DFT results

Crystal; Space group; Case; Theory; Remark; Result
Co substituting for Si at the coincidence interface of Si-terminated CoSi2(111) with Ta-terminated WC-type TaN(0001); -; substituting on the most compressed Si site, one antisite atom per 0.86 nm², matched at 7:12 surface cells, rotated by 10.9°, TaN strained by -2.2% and -2.2%; r²SCAN; "not checked against measurements; an idealized interface, with no sites tried inside the TaN"; E_seg relative to a substitutional site in bulk CoSi2 (negative if bound) 0.12 eV
bare (100)-oriented silicon surface with asymmetric dimers in a primitive (2×2) pattern; -; "O atom (in Cl2MoO; bonded to Mo, and to Si of the surface) of reacted MoOCl4 (split into Cl2MoO (on Si) and 2 × Cl (on Si)), coverage 0.85 per nm²"; HSE06 ΔSCF on r2SCAN+rVV10 geometries; "its lab check passed, but had no case like this; other products may be lower; less sure, as electrons probably drifted into a level that the hole pulls down"; O 1s core-level binding energy (CLBE, from the surface's pre-adsorption vacuum level, aligned to one measured peak) 536.30 eV
amorphous Ta2O5 surface with 4.7 OH groups per nm² after Ru(tmm)(CO)3 reacts with O-H* to form O-Ru(CO)3(tmm·H)*; -; H2 adsorbed, 1.27 nm² cell, gas at 10 Pa; transition-state theory on ωB97M-V//r2SCAN+rVV10; "not checked against measurements; one patch of a glass that a learned potential made; the slab has a lower form"; log10 of the equilibrium fractional coverage by the intact molecule at 250 °C, ignoring reactions -4.6
H-covered Ge(001) 2×1 with one Sn atom bonded to the first atom as its dimer partner; -; reaction H* + H* → H2(g) (recombinative desorption) at neighbouring atoms of two dimers in one row (Ge-H and Ge-H), 2.56 nm² cell; transition-state theory on rev-vdW-DF2//r2SCAN+rVV10; r2SCAN+rVV10 missed its lab check on barriers; "log10(k/s⁻¹) at 300 °C 1.9; log10(k/s⁻¹) at 400 °C 3.6; log10(k/s⁻¹) at 500 °C 4.8"
bare Ru(0001); -; TiCl4 adsorbed, 1.01 nm² cell; r2SCAN+rVV10; -; "difference in cell dipole moment, after minus before adsorption (positive if its positive end points outward) 0.14 e Å; work function change upon adsorption -0.30 eV; zero-point energy correction to the adsorption energy 0.01 eV; harmonic entropy change of adsorption, ΔS_ads(250 °C, 1 bar) -176 J/(mol K)"
β-Si3N4(0001) with 6.0 F and 6.0 NH per nm²; -; etch step (*N)2(*NH)SiF + HF(g) + H2O(g) → (*N)2SiF2···*NH2 + H2O(g) (HF adding across the Si-N back bond (to *NH), with H2O as the proton's relay), 1.50 nm² cell; HSE06-D3(BJ)//r2SCAN+rVV10; one edge is a state of the slab's back; "computed thin-slab bandgap (before the etch step, surface states included) 5.01 eV; energy of the highest occupied state of the initial slab, referenced to vacuum -6.91 eV; vacuum-aligned LUMO level of the starting slab -1.90 eV; computed E_g of the thin slab at the TS, surface states included 5.01 eV; computed thin-slab band gap including surface states after the reaction step and removal of any gaseous product 5.01 eV; slab HOMO energy vs. vacuum after reaction, with any gas-phase product removed -7.13 eV"
NiSi; Pnma; free-standing 0.77 nm thick (100) film, 12 atomic layers, both faces Si-terminated and cut 0.87 Å above the next Ni layer, with 5.4 H atoms/nm² adsorbed in an ordered layer on the top face, 300 K, current along [001]; r²SCAN; not checked against measurements; "ballistic conductance per unit width for a Fermi level shift of -0.2 eV 3.50 G₀/nm; ballistic conductance per unit width for a Fermi level shift of -0.1 eV 3.60 G₀/nm; ballistic conductance per unit width for a Fermi level shift of +0.1 eV 4.27 G₀/nm; ballistic conductance per unit width for a Fermi level shift of +0.2 eV 2.89 G₀/nm"
the gas-phase dissociative electron attachment e⁻ + RhClBr → RhCl⁻ + Br; -; -; PBE0-D3(BJ)//ωB97X-D3(BJ); not checked against measurements; thermodynamic energy threshold E_thr at 0 K 1.23 eV
SiMe2(NMe2)2 adsorbed on bare Ni(111); -; coverage 1.20 per nm², intact; vdW-DF2; the same calculation in r2SCAN+rVV10 missed its lab check; adsorbate binding energy E_b (more negative = stronger binding) -0.69 eV
an isolated pair of neutral As and Mo atoms; -; lowest electronic state found, relative to the separate atoms; scalar-relativistic ωB97M-V; not checked against measurements; interatomic potential at 2.2 Å -2.172 eV
Σ3 (77-2)/(1 1 10) ATGB with a [1-10] tilt axis in bcc-Ta; -; -; PBEsol; the same calculation in r2SCAN missed its lab check; grain boundary energy per unit area 1.103 J m-2
a-SiO2 surface at a coverage of 4.1 OH/nm²; -; band of the O-H stretch of hydrogen-bonded OH bonded to Si (one mode per cell) at the reacting site after the step O-H* + HfCl4 → O-HfCl3* + HCl, 1.5 nm² cell; r2SCAN+rVV10; "not checked against measurements; one small patch, and a learned potential made the glass; the product may have lower forms"; IR intensity per cell with the field normal to the surface 17 km/mol
N(Si)2 dangling-bond defect near the Si(001)/Si3N4 interface; -; 1.6 Å into the amorphous Si3N4 from interface 2, total charge +1, reaction: N-H → bare N + H in a nearby bond; r²SCAN; "one path at one site in one model; a carrier stays in the bands, so the reacting atoms have another charge; not checked against measurements"; activation barrier in the forward direction 3.04 eV
bilayer of PtSSe (S-Pt-Se from the bottom) on H-MoTe2 sliding from AbA BaC to AbA CbA stacking; -; sites lettered from the bottom, anions in capitals, strained to a common lattice; optB86b-vdW; "not checked against measurements; sensitive to the choice of valence shells"; "layer-layer binding energy in the AbA BaC registry 24.51 meV Å⁻²; energy barrier for sliding out of AbA BaC stacking 23.46 meV per unit cell; areal energy barrier for lateral sliding out of the AbA BaC stacking order 2.127 meV Å⁻²; sliding barrier (out of AbA CbA stacking) 23.13 meV per unit cell; interlayer τ_max (sliding from AbA BaC) 476 MPa"
CoSi2(111) (bare, Si-Co-Si termination); -; "C atom (bonded to H and 2 C, and to Si and Co of the surface; one of 6 alike) of intact adsorbed benzene, coverage 0.91 per nm²"; r2SCAN+rVV10; -; "bond distance R(C–H) 1.09 angstrom; shortest C–C bond length 1.47 angstrom; maximum bond distance r_max(C–C) 1.54 angstrom; bond length between adsorbate C and surface Si 2.07 angstrom; bond length between adsorbate C and surface Co 2.14 angstrom; height h above the top non-H atom of the adsorbate-free slab 1.5 angstrom"
reaction Mo((CH3)3CN)2(N(CH3)2)2* → Mo((CH3)3CN)2(CH3NCH2)(N(CH3)2)* + H* on Si-terminated hexagonal MoSi2(10-11); -; -; RPBE//rev-vdW-DF2; this method puts whole depositions too far uphill; ΔE of reaction with adsorbates at infinite separation -0.39 eV
InGaZnO4; No. 10; Rh_Ga center, Ga and Zn ordered in rows, charge +1, spin 1/2, about Cs symmetry, nucleus: O with 1 Ga at 1.89 Å, 1 Rh at 1.93 Å and 1 Zn at 2.06 Å, 1.93 Å from the atom with the most spin, mean of 2 alike; HSE06; -; "¹⁷O hyperfine coupling (A_xx + A_yy + A_zz)/3 -45.0 MHz; uniaxial hyperfine constant b of the oxygen-17 nucleus (A∥ = a + 2b) -17.2 MHz; ¹⁷O quadrupole coupling constant 7.90 MHz; nuclear quadrupole coupling asymmetry η 0.40; atomic spin population (Voronoi partitioning) 0.096 electrons; site-projected net spin of s character (PAW sphere) 0.005 electrons"
gas-phase dissociative ionization e⁻ + SiMe2Cl2 → SiMe2Cl + Cl⁺ + 2 e⁻; -; -; r2SCAN-D4//ωB97X-D3(BJ); not checked against measurements; thermodynamic energy threshold E_thr at 0 K 17.85 eV
clean Cu(111) surface; -; Hf atom (bonded to 3 N and 5 C) of intact adsorbed HfCp(NMe2)3, coverage 0.67 per nm²; RPBE ΔSCF on r2SCAN+rVV10 geometries; "not checked against measurements; less sure for a transition metal in a compound"; core-level Hf 4f7/2 binding-energy shift (relative to Hf bonded to 3 N and 5 C in gaseous HfCp(NMe2)3, after adding the adsorbate-free surface's work function) 0.43 eV
α-Al2O3; -; S_O center, charge 0, atom: Al with 5 O at 1.80 to 2.07 Å and 1 S at 2.10 Å, 2.1 Å from the defect; HSE06 ΔSCF on r2SCAN geometries; such values missed their lab check, which had only other elements; Al 2p BE shift vs. pristine crystal -0.50 eV
clean TiN(100) surface; -; "reaction SiMe3(NMe2) → C5H14NSi* + H* (by C-H scission, with the H going to the surface's N; SiMe3(NMe2) = (dimethylamino)trimethylsilane), 1.16 nm² cell, gas at 10 Pa"; transition-state theory on rev-vdW-DF2//r2SCAN+rVV10; "this method missed its lab check on sticking probabilities; the product can fall back, so it assumes a further step that takes 1 s; with estimated vibrations"; "log10 of the net rate per site in s⁻¹ at 150 °C, ignoring competing reactions -16.3; log10 of the net rate per site in s⁻¹ at 250 °C, ignoring competing reactions -16.3; log10 of the net rate per site in s⁻¹ at 350 °C, ignoring competing reactions -16.3; log10 of the net rate per site in s⁻¹ at 450 °C, ignoring competing reactions -16.2"
clean RuAl(110) surface; -; Co atom (bonded to 6 C, and to 2 Al and 2 Ru of the surface) of intact adsorbed CoCp2, coverage 1.00 per nm²; r2SCAN+rVV10; "partly dissociated, with a bond stretched by over 18%; at best metastable, as a reacted form is lower"; "d_min(Co–C) 1.97 angstrom; longest Co–C bond length 2.16 angstrom; bond length between adsorbate Co and surface Al 2.60 angstrom; d_min(Co_ads–Ru_surf) 2.86 angstrom; distance from Co to the farthest surface Ru atom bonded to it 2.87 angstrom; height h above the top non-H atom of the adsorbate-free slab 2.2 angstrom"
clean W(110) surface; -; "MoCl5 adsorbed on a full inhibitor layer of methanethiol (bound by MeSH → CH3S* + ½ H2; 8.1 per nm²), 1.48 nm² cell"; transition-state theory on rev-vdW-DF2//r2SCAN+rVV10; "not checked against measurements; each molecule is taken to wait as the bound ion; the adsorbed precursor is ionized, so this holds only at about one per cell; with estimated vibrations"; "Arrhenius activation energy for molecular desorption (400 °C) 1.71 eV; log10 of the molecular desorption rate constant in s⁻¹ at 250 °C 0.3; log10 of the molecular desorption rate constant in s⁻¹ at 400 °C 4.0; log10 of the molecular desorption rate constant in s⁻¹ at 550 °C 6.4"
amorphous In-Ga-O with In:Ga = 1:5; -; "Ga atom (with a share of the trapped electrons; neighbours O at 1.81, 1.88 and 1.89 Å; nearest metal In at 2.58 Å; 2.74 Å from the defect) at interstitial H (charge -1; as a hydroxyl; nearest metals Ga at 2.6 Å, Ga at 2.6 Å, Ga at 2.7 Å, Ga at 2.8 Å and Ga at 2.8 Å)"; r²SCAN; "not checked against measurements; a learned potential made the glass; metals trap two of the electrons, and in HSE06 such forms are almost never as stable as charge +1; includes a lasting rearrangement of the glass; without the cell's charged background, about 0.2 eV higher per unit of positive charge; with the core hole its sign may differ"; "initial-state Ga 1s core-level binding energy shift relative to the Ga average in the defect-free film -0.02 eV; Ga 1s BE shift (initial state only, same atom, defective minus pristine) 0.08 eV"